Computed values

[r2SCAN-D4//ωB97X-D3(BJ)] vapor-phase ligand metathesis of MoOF₄ with SiH₂Cl₂ giving MoH(O)F₃ and SiHCl₂F (remark: not checked against measurements): ΔH of reaction at 298 K = -16.8 kJ mol⁻¹
[optB88-vdW//rev-vdW-DF2] CH3NHCH adsorbed on Ir(111) (remark: the same calculation in rev-vdW-DF2 missed its lab check): formation energy relative to CH₄(g), NH₃(g) and H₂(g) = 0.95 eV
[r2SCAN ΔSCF on r2SCAN+rVV10 geometries] bare wurtzite ZnO(10-10), Si atom (in C3H9Si; bonded to 3 C, and to O of the surface) of the adsorbed product of the step SiMe3(NMe2) → SiMe3* + NMe2*, coverage 0.75 per nm² (remark: not checked against measurements; the product may have lower forms): chemical shift of the silicon 2p3/2 binding energy relative to Si with one N and 3 C neighbours in N,N-dimethyltrimethylsilylamine vapour = 0.48 eV, initial-state part of the Si 2p3/2 shift (relative to Si bonded to N and 3 C in gaseous SiMe3(NMe2)) = 1.61 eV, final-state (screening) part of the Si 2p3/2 shift (relative to Si bonded to N and 3 C in gaseous SiMe3(NMe2)) = -1.13 eV
[transition-state theory on rev-vdW-DF2//r2SCAN+rVV10] β-Si3N4(0001) with 6.0 OH and 6.0 NH per nm², carrying the product of O-H* + MoO2(acac)2 → O-MoO2(acac)* + Hacac, H2 adsorbed, 1.50 nm² surface unit cell, gas-phase pressure of 10 Pa (remark: not checked against measurements; the slab has a lower form): log10 of the equilibrium fractional coverage by the intact molecule at 250 °C, ignoring reactions = -7.4
[r2SCAN-D4//ωB97X-D3(BJ)] reaction PH₂Br(g) + e⁻ → PHBr⁺(g) + H⁻(g) + e⁻ (remark: not checked against measurements): thermodynamic threshold (T = 0 K) = 11.52 eV
[r²SCAN] wurtzite GaN (space group P63mc), Mg migration by the interstitial mechanism, path: the lowest for long-range travel, charge +2 (remark: a rival form or path lies close; not checked against measurements): migration barrier at a hydrostatic volumetric strain of -1.5% = 2.143 eV, migration barrier at a hydrostatic volumetric strain of +1.5% = 1.950 eV, diffusion barrier at -2% equibiaxial strain in the (001) plane = 2.409 eV, diffusion barrier at +2% equibiaxial strain in the (001) plane = 1.711 eV, activation energy for migration with uniaxial stress along [100] giving -1% strain = 2.104 eV, activation energy for migration with uniaxial stress along [100] giving +1% strain = 1.987 eV
[DD-PBE0 on r2SCAN geometries] excess Cu atom in non-crystalline Zr₂Al₂O₇, charge state q = +2, electron chemical potential at midgap, average over the cells' most stable sites (remark: not checked against measurements; a learned potential made the glass; the glass settled further in some cells): solution energy relative to a free Cu atom = -2.35 eV
[HSE06] α-quartz silicon dioxide, Se(O) center, charge -1, spin 1/2, about C1 symmetry, nucleus: O with 2 Si at 1.58 to 1.67 Å, 1.67 Å from the atom with the most spin (remark: this charge is never the stable one): net p-electron spin within the atom's projector augmented-wave sphere = 0.005 electrons
[PBEsol on rescaled r2SCAN geometries] cubic scandium trialuminide (space group Pm3̄m), P at a vacancy trap on the Sc sublattice, P coordinated by 8 Al and 1 Sc (remark: not checked against measurements): vacancy trapping energy of interstitial phosphorus neglecting zero-point energy (positive when trapping is favorable) = 1.63 eV, energy released when the vacancy captures an interstitial P atom (positive if exothermic, with r²SCAN zero-point correction) = 1.64 eV
[LAK on r2SCAN geometries] a-InGaZnO (In:Ga:Zn = 5:1:3), O atom (neighbours Zn at 1.89 Å (which has 4 O), In at 2.05 Å (5 O), In at 2.13 Å (5 O); 2.7 Å from the defect) at an O vacancy (charge +1; the missing O was bonded to 3 In and 1 Zn; nearest metals Zn at 1.8 Å, In at 2.2 Å, In at 2.3 Å, In at 2.5 Å and In at 3.6 Å) (remark: a learned potential made the glass; it may ionize in a larger cell; this form is never the stable one in HSE06): integrated s spin density within the atom's PAW sphere = 0.004 electrons, α minus β p-electron population in the atom's PAW sphere = 0.028 electrons
[r2SCAN on HSE06 geometries] sinoite (disilicon dinitride oxide), C(N)-C(N), charge +1, spin 1/2, about C1 symmetry, nucleus: C with 3 Si at 1.82 to 1.87 Å, part of the defect and with the most spin (remark: this charge is never the stable one; in a test radical the isotropic part was over 25% off the all-electron value): carbon-13 contact hyperfine coupling = 98.3 MHz, dipolar ¹³C hyperfine coupling constant T (A∥ = a_iso + 2T) = 60.0 MHz
[HSE06-D3//r2SCAN+rVV10] AlMe3 adsorbed on fluorinated α-Al2O3(0001), with 15.3 bridging F per nm², associative (non-dissociative) adsorption at 0.73 nm⁻² (remark: not checked against measurements; counts from the monomer, though the vapour can be largely dimers): E_slab+ads − E_slab − E_ads,free = -0.48 eV